compound & space group & system & functional & remark & result \\
\hline
HfTaC2 & R-3m & - & the Boltzmann equation for a metal (r2SCAN, scaled by Ziman's formula, with PBEsol's spin-orbit correction) & - & phonon contribution to the resistivity at 77 K from Ziman's formula with the r2SCAN functional and any spin-orbit coupling (SOC) correction 2.15 micro-ohm cm \\
Ba5Al6O14 & Cmc21 & - & r2SCAN & - & lattice thermal conductivity κ_a at 300 K from r2SCAN BTE calculations 2.93 W m⁻¹ K⁻¹; lattice contribution to the thermal conductivity along b at 300 K (Boltzmann transport, r2SCAN meta-GGA) 3.49 W m⁻¹ K⁻¹; lattice thermal conductivity κ_L in the c direction at 300 K from the phonon BTE with the r2SCAN functional 2.54 W m⁻¹ K⁻¹; mean free path above which phonons carry half of the heat at 300 K (Boltzmann transport, r²SCAN) 50.8 nm; mean κ_lat at 300 K with no phonon–isotope scattering (r2SCAN phonon BTE) 2.99 W m⁻¹ K⁻¹; four-phonon scattering fraction for heat-carrying modes at 300 K from the Boltzmann transport equation with r2SCAN 5.2 % \\
ZnInGaTe4 & I-4 & - & HSE06 & - & calculated VBM–CBM gap 1.79 eV \\
MgMoN2 & P63/mmc & - & r2SCAN+rVV10 & - & magnetic moment 0.00 μB per atom \\
Cu3ScSe3 & R-3 & - & r2SCAN & - & ε_inf 11.97; frequency of the lowest Γ-point optical mode 58 1/cm; ω_max(Γ) with LO–TO splitting 265 1/cm; mean infrared-active phonon frequency 156 1/cm \\
HfPd5Ge & P4/mmm & - & r2SCAN & - & average volume per atom 16.0 A^3/atom \\
TlCuTiS3 & Cmc21 & - & r2SCAN+rVV10 & - & shear modulus G 24 GPa; E-modulus 59 GPa \\
barium cadmium tantalate (Ba3CdTa2O9) & P-3m1 & - & DD-r2SCANH with spin-orbit coupling & - & excess of the smallest direct bandgap over the fundamental bandgap at the DD-r2SCANH level 0.13 eV \\
MgAlON & Pca21 & - & r2SCAN & - & lattice thermal conductivity κ_a at 300 K from r2SCAN BTE calculations 72.36 W m⁻¹ K⁻¹; lattice contribution to the thermal conductivity along b at 300 K (Boltzmann transport, r2SCAN meta-GGA) 57.76 W m⁻¹ K⁻¹; lattice thermal conductivity κ_L in the c direction at 300 K from the phonon BTE with the r2SCAN functional 77.03 W m⁻¹ K⁻¹; mean free path above which phonons carry half of the heat at 300 K (Boltzmann transport, r²SCAN) 127.2 nm; mean κ_lat at 300 K with no phonon–isotope scattering (r2SCAN phonon BTE) 73.30 W m⁻¹ K⁻¹; four-phonon scattering fraction for heat-carrying modes at 300 K from the Boltzmann transport equation with r2SCAN 3.1 % \\
LuPdGa2 & Cmcm & - & the Boltzmann equation for a metal (on r2SCAN's electron-phonon coupling, with PBEsol's spin-orbit correction) & - & electron mean free path at 300 K 8.02 nm; r2SCAN electron-phonon resistivity at 300 K, SOC-corrected where applicable 20.92 micro-ohm cm; r2SCAN resistivity of a square wire of width 8 nm at 300 K, including any spin-orbit correction 34.2 micro-ohm cm; Drude momentum relaxation time of electrons at 300 K in r2SCAN, with any spin-orbit coupling correction included 10.7 fs; ratio of worst-direction to best-direction resistivity in r2SCAN, after any SOC correction 1.19; r2SCAN electron-phonon resistivity at 300 K in the lowest-resistivity direction, including any SOC correction 19.33 micro-ohm cm \\
Tb7RhBr12 & R-3 & - & Boltzmann equation in r2SCAN & - & relative coherence contribution to the lattice thermal conductivity at 300 K (r2SCAN) 17.48 %; anisotropy factor κ_lat(max)/κ_lat(min) at T = 300 K from the BTE with the r2SCAN meta-GGA 1.03; smallest eigenvalue of the κ_L tensor at 300 K (r2SCAN-BTE) 0.57 W m⁻¹ K⁻¹; mean phonon Γ/ω (r2SCAN, 300 K) 3.3 %; average lattice thermal conductivity at 300 K from the Boltzmann transport equation with r2SCAN 0.57 W m⁻¹ K⁻¹ \\
InGaN2 & I-42d & - & r2SCANh & - & average volume per atom 13.2 A^3/atom \\
Sr2Ti6O13 & C2/m & - & r2SCAN+U with independent particles and r2SCAN+U's gap, at long wavelengths & - & zero-frequency birefringence at the independent-particle level 0.669; n(0) (IPA) 2.73 \\
PtGaO4 & I41md & - & r2SCAN & - & maximum atomic magnetic moment μ_max 0.30 μ_B; magnetization 0.19 T; Fermi-level spin polarization magnitude 93 %; energy advantage of parallel spin alignment over the best alternative arrangement 18 meV per magnetic atom \\
Na2MgGeO4 & Pc & - & Boltzmann equation in r2SCAN & - & fraction of the phonon thermal conductivity carried by interband tunneling at 300 K (r2SCAN BTE) 5.83 %; κ_L,max/κ_L,min (r2SCAN, 300 K) 1.45; smallest principal value of the lattice thermal conductivity tensor at 300 K calculated with the r²SCAN functional 6.23 W m⁻¹ K⁻¹; mean phonon Γ/ω (r2SCAN, 300 K) 1.9 %; average lattice thermal conductivity at 300 K from the Boltzmann transport equation with r2SCAN 7.45 W m⁻¹ K⁻¹ \\
Li5ReO5 & C2/m & - & r2SCAN+DMFT at 600 K with no U on the anions, paramagnetic & as a metal, which may be false & lowest plasmon energy (DMFT, best-conducting or mean polarization) 1.46 eV \\
Nb2ReB2 & P4/mbm & - & r2SCAN, harmonic & - & lowest Γ-point optical phonon frequency (r2SCAN, negative if imaginary) 151 1/cm; maximum Γ-point phonon frequency ω_max (r²SCAN, no non-analytic term correction) 586 1/cm; softest cell-doubling zone-boundary phonon in r2SCAN (imaginary frequencies given as negative) 106 1/cm; largest imaginary phonon frequency (r2SCAN, given as negative, 0 if none) 0 1/cm; maximum phonon frequency (r2SCAN) 616 1/cm; average phonon frequency (r2SCAN) 338 1/cm \\
Mn4FeAl5 & C2/m & double counting: fixed, bands: r2scan, kelvin: 600, wavelength: 5000 & r2SCAN+DMFT at 600 K with a fixed double counting, paramagnetic, from the conductivity under 0.5 eV & - & DMFT plasma energy from the partial conductivity sum rule with a cutoff of 0.5 eV 3.87 eV \\
CuTaS3 & Pnma & - & strained cells' stresses (r2SCAN+rVV10) & - & AMSET input longitudinal modulus 94 GPa \\
CdIn4I6 & P4/mnc & - & r2SCAN & - & shear modulus G 8 GPa; E-modulus 20 GPa \\
NaAg2In5 & Immm & - & r2SCAN & - & density 6.77 g/cm^3; energy above the lowest-energy combination of other phases 47 meV per atom; cohesive energy 2.43 eV/atom; Fermi-level density of states 0.31 per eV per atom \\
Ba3MoO6 & R-3 & - & HSE06 & - & calculated E_g^dir 3.78 eV; calculated band gap including spin-orbit coupling 3.76 eV \\
Ag2HgGeO4 & Fmm2 & - & r2SCAN & - & average volume per atom 15.3 A^3/atom \\
double perovskite LiPr2OsO6 & - & - & r2SCAN & - & bulk modulus B 117 GPa \\